r2SCAN + one-dimensional multiphonon theory with HSE06 coupling gives a substitutional lead impurity at the hafnium site in baddeleyite-type HfO2 (M_tot = 0 μ_B at q = 0, M_tot = 1 μ_B at q = -1) (remark: one charge is never the lowest (negative U); the host also self-traps holes; other routes probably dominate; such values missed their lab check badly, and real capture can be far faster) a hole trapping cross-section at room temperature, direct multiphonon mechanism, trap charge -1 before capture of 1e-23 cm².

DFT (r2SCAN) gives a Ga atom (bonded to 5 O; to 4 O without the defect; 4.00 Å from the defect) at an O vacancy holding one H (charge -1; as H on metal; the missing O was bonded to 2 In and 1 Ga; nearest metals Ga at 1.6 Å, In at 1.9 Å, In at 2.3 Å, In at 3.2 Å and Zn at 3.3 Å) in amorphous In-Ga-Zn oxide (In:Ga:Zn = 1:2:1) (remark: not checked against measurements; a learned potential made the glass; metals trap two of the electrons, and in HSE06 such forms are almost never as stable as charge +1; without the cell's charged background, about 0.2 eV higher per unit of positive charge; with the core hole its sign may differ) a Ga 1s BE shift (initial state only) vs. mean Ga BE of the defect-free film of -0.12 eV and a ΔE_B(Ga 1s, initial state) with respect to the same site in the defect-free cell of -0.16 eV.

B2GP-PLYP-D3(BJ)//ωB97X-D3(BJ) gives the gas-phase electron-impact dissociative ionization e + CrOCl2 → CrOCl⁺ + Cl + 2e (remark: not checked against measurements; spin-contaminated; a ground state's spin is unsure) a reaction threshold energy from thermochemistry at 0 K of 13.14 eV.

r2SCAN+rVV10//rev-vdW-DF2 gives the reaction SiI2N(C(CH3)(NCH(CH3)2))(CH(CH3)2)* → SiIN(C(CH3)(NCH(CH3)2))(CH(CH3)2)* + I* on Si-terminated NiSi2(111) (remark: not checked against measurements) a reaction energy for separately adsorbed reactants and products of -0.65 eV.